{"formula": "rhombohedral magnesium lead mercury telluride (Mg2PbHg4Te7)", "sg": "#160", "xc": "PET-MAD-S 1.6 (machine-learned potential)", "E_form [eV/atom]": -0.47}
{"formula": "cubic barium hafnium lead oxide (BaHfPb2O6)", "sg": "#216", "xc": "AM05", "E_form [eV/atom]": -2.03}
{"formula": "rhombohedral iron silicide (Fe6Si)", "sg": "#166", "xc": "MACE-MPA-0 (machine-learned potential)", "E_form [eV/atom]": -0.15}
{"formula": "orthorhombic C2A", "sg": "#71", "xc": "DFT-PBEsol", "E_form [eV/atom]": -2.77, "experimental value": "Ca2Al2O5 (phase not stated): formation enthalpy = -707 kcal/mol (298 K)"}
{"formula": "trigonal lead silicide (PbSi2)", "sg": "#156", "xc": "PET-MAD-S 1.6 (machine-learned potential)", "E_form [eV/atom]": 0.35}
{"formula": "tetragonal Ag2BeGeS4", "sg": "#82", "xc": "DFT-HSE06", "E_form [eV/atom]": -0.52}
{"formula": "tetragonal silver scandium selenide (AgScSe2)", "sg": "#84", "xc": "LAK", "E_form [eV/atom]": -1.07}
{"formula": "orthorhombic tungsten aluminum sulfide (WAlS4)", "sg": "#65", "xc": "DFT-HSE06", "remark": "doubtful: it includes the strain energy of another functional's geometry", "E_form [eV/atom]": -0.54}